First-principles data

formula & space group & case & method & remark & result \\
\hline
the gas-phase ligand exchange Ti(CH3)Cl3 + Al(C2H5)3 → Ti(C2H5)Cl3 + Al(C2H5)2(CH3) & - & - & transition-state theory with Eckart tunneling on ωB97M-V//ωB97X-D3(BJ) & not checked against measurements & log10 of the per-collision reaction probability at 100 °C in the high-pressure limit -8.9; log10 of the per-collision reaction probability at 200 °C in the high-pressure limit -8.5; log10 of the per-collision reaction probability at 300 °C in the high-pressure limit -8.2; log10 of the per-collision reaction probability at 400 °C in the high-pressure limit -8.0 \\
Co & P6$_3$/mmc & freestanding 3.96 nm thick membrane with (0001) surface orientation, made, 20 atomic layers, 300 K, current along [11-20] & RPBE on rescaled PBEsol geometries & not checked against measurements & Sharvin conductance per width G$_{Sh}$/W at a Fermi-level offset of -0.2 eV 52.9 G₀/nm; Sharvin conductance per width G$_{Sh}$/W at a Fermi-level offset of -0.1 eV 54.7 G₀/nm; Sharvin conductance per width G$_{Sh}$/W at a Fermi-level offset of +0.1 eV 57.5 G₀/nm; Sharvin conductance per width G$_{Sh}$/W at a Fermi-level offset of +0.2 eV 60.4 G₀/nm \\
an intermediate of the gas-phase ligand exchange ZrCl4 + BBr3 → ZrBrCl3 + BBr2Cl & - & singlet, with both the old and the new bonds & ωB97X-D3(BJ) & - & entropy relative to the separated reactants at 298 K and 1 bar -170.3 J/(mol K); length of the extra zirconium-bromine bond connecting the two reaction partners 2.80 angstrom; Mayer bond order (MBO) of the additional Zr–Br bond linking the reactants 0.48; sum of Hirshfeld charges on the atoms of the first reactant -0.03 e \\
hydroxylated (101) face of α-cristobalite SiO$_2$ with 4.9 OH nm⁻² present as single silanols & - & band of the symmetric C-H stretch of CH3 bonded to N (5 modes per cell) at the reacting site after the step La-O-H* + Hf(NMe2)4 → La-O-Hf(NMe2)3* + HNMe2 (earlier: LaCp3 binds at O-H and loses Cp as CpH, then H2O replaces the grafted group's Cp with OH, releasing CpH (twice)), 1.6 nm² cell & r²SCAN+rVV10 & not checked against measurements; other bonds also changed, which the equation doesn't show; the product may have lower forms & absolute IR intensity A per cell (E-field perpendicular to the surface) 97 km/mol \\
the reaction 11/3 Al(CH3CH(CH2)CH3)3(g) + 1/2 [NiCl2]2(g) → NiAl3(s) + 2/3 AlCl3(g) + 11 CH3C(CH2)CH3(g) + 11/2 H2(g) & - & - & RPBE//rev-vdW-DF2 & this method missed its lab check, putting depositions too far uphill & electronic energy change of the reaction, ΔE 0.91 eV; reaction free energy ΔG(T = 200 °C, p$_i$ = 1 bar for each gas) -9.57 eV; reaction free energy ΔG(T = 300 °C, p$_i$ = 1 bar for each gas) -11.43 eV; reaction free energy ΔG(T = 400 °C, p$_i$ = 1 bar for each gas) -13.28 eV \\
amorphous In-Ga-Zn oxide (In:Ga:Zn = 2:3:1) & - & O atom (bonded to 2 In and 1 Ga; to 3 In and 1 Ga without the defect; 3.42 Å from the defect) at interstitial H (charge -1; as a hydroxyl; nearest metals Zn at 2.4 Å, Ga at 2.6 Å, In at 2.7 Å, In at 2.8 Å and Ga at 3.0 Å) & LAK on r²SCAN geometries & such values missed their lab check; a learned potential made the glass; it may ionize in a larger cell; metals trap two of the electrons, and in HSE06 such forms are almost never as stable as charge +1 & ¹⁷O NMR quadrupolar coupling parameter C_Q 2.88 MHz \\
GaN & - & Vac$_\text{Ga}$-Al$_\text{Ga}$ associate, charge -2, C1 symmetry, local vibrational mode: the 2nd highest of 5 found about its light atoms, mostly of atoms other than the defect's Al & r2SCAN meta-GGA & may lie within the host's longitudinal optical band & modal KE fraction (N neighbour, 1.80 Å from defect Al) 0.40; normalised kinetic energy distribution (KED) weight of the N atom contributing more to the mode out of 2 nearby 0.20; modal KE fraction (nearby N, lower value of 2) 0.15 \\
monoclinic HfO$_2$ & - & Sn$_\text{Hf}$-Nb$_\text{Hf}$ associate, charge 0, spin 1/2, about C1 symmetry, nucleus: Hf with 7 O at 2.05 to 2.26 Å, 4.04 Å from the atom with the most spin & HSE06 hybrid DFT & hardly checked against measurements for such a metal; the isotropic part lacks core polarization & isotropic component of the ¹⁷⁷Hf hyperfine tensor 5.22 MHz; ¹⁷⁷Hf dipolar HFC A$_{dip}$ (A∥ = A$_{iso}$ + 2A_dip) 0.53 MHz \\